Calculated properties

r2SCAN+rVV10 run on perovskite SrTiO3 with 1 Ca for Sr in 8 formula units, stress-free, space group P1, pseudocubic axes a ≤ b ≤ c (remark: not checked against measurements; the perovskite cell's tilts and polarity may come from its cation order) finished: avg. ∠M–X–M (X = anion linking MX₆ octahedra) = 169.6 °
DFT (LDA) run on perovskite CaTiO3 with 1 La and 1 K for Ca per 8 formula units, lowest arrangement found, stress-free, space group R3, pseudocubic axes a ≤ b ≤ c (remark: not checked against measurements; the perovskite cell's tilts and polarity may come from its cation order) finished: avg. ∠M–X–M (X = anion linking MX₆ octahedra) = 156.2 °